Simulation summary

Q: What does DFT (r2SCAN) give for an As substitutional on S in tetragonal LiAgAl₂S₄ (lithium silver aluminum sulfide) (I4̄) (substitution level 1/16)?
A: The total spin magnetic moment of the cell is 1 μB and the highest spin magnetic moment among all atomic sites is 0.335 μB.

Task: estimate the optB88-vdW result for the (001) surface of tetragonal Ta-Pd compound TaPd₂ (I4/mmm) (8.4 Å thin film).
Answer: density of states within about 0.2 eV of the Fermi energy 0.961 states/eV per atom

Q: What does PET-OMAD-S (machine-learned potential) give for rhombohedral Hg₂Zn₃Te₅ (mercury zinc telluride) (R3m)?
A: The c44 is 15.06 GPa, the Poisson's ratio (Hill) is 0.337, the longitudinal acoustic velocity (polycrystalline average) is 3.166 km/s, the polycrystalline transverse sound velocity is 1.571 km/s and the Θ_D (elastic) is 167.9 K.

Task: estimate the MS0 result for the (110) surface of tetragonal Mg-Ir-Au compound Mg₃IrAu₂ (P4/mmm) (4.4 Å thin film).
Answer: density of states within about 0.2 eV of the Fermi energy 0.655 states/eV per atom

Q: What does DFT (r2SCAN) give for the (010) surface of monoclinic Sc₂Ni₂Si (scandium nickel silicide) (C2/c) (5.0 Å thin film)?
A: The surface energy γ is 1.78 J/m².

Task: estimate the PET-OMat-S+D3(BJ) (machine-learned potential) result for a neutral Se vacancy (site 1 of 4) in Hf3ZrS2Se6 (Cm) (36-atom cell, from the pure elements).
Answer: defect formation energy 2.89 eV

Q: What does SG4 give for neutral interstitial Sr in hexagonal SrRh₆GeAs₃ (P6̄m2) (33-atom supercell, elemental reference states) (remark: doubtful: it includes the strain energy of another functional's geometry)?
A: The defect formation energy is 6.33 eV.

Task: estimate the hybrid DFT (HSE06) result for Zn substituting for In in H2InAsO5 (P-1) (1 in 4).
Answer: ΔE_sub 2.88 eV

Q: What does SevenNet-0 (machine-learned potential) give for K3H2F (P-3m1)?
A: The c44 is 12.28 GPa, the Poisson's ratio (Hill) is 0.300, the longitudinal acoustic velocity (polycrystalline average) is 4.717 km/s, the polycrystalline transverse sound velocity is 2.523 km/s and the Θ_D (elastic) is 300.2 K.

Task: estimate the DFT (PBEsol) result for the (100) surface of tetragonal BaSr₃Sb₂O (I4mm) (12.4 Å thin film).
Answer: calculated E_g 0.00 eV

Q: What does HISS give for Se substituting for S (site 1 of 4) in WSnS2Te2 (P1) (1 in 8)?
A: The density of states within about 0.4 eV of the Fermi energy is 0.172 states/eV per atom.

Task: estimate the DFT (PBEsol) result for the (100) surface of monoclinic Mn-Fe-Ni compound MnFe₅Ni₆ (C2/m) (12.2 Å thin film).
Answer: vacuum work function 5.05 eV